First-principles data

Crystal & Space group & System & Theory & Density of states within about 0.4 eV of the Fermi level [states/eV per atom] \\
\hline
Sc$_{3}$SiC & Pm$\bar{3}$m, #221 & substitutional Pb impurity at the Si site, substitution level 1/8 & HSE06 hybrid DFT & 0.353 \\
La$_{2}$Pd$_{3}$ZnGe$_{4}$ & P$\bar{4}$m2, #115 & neutral Pd-site vacancy (4-fold site), supercell of 30 atoms & r2SCAN meta-GGA & 0.397 \\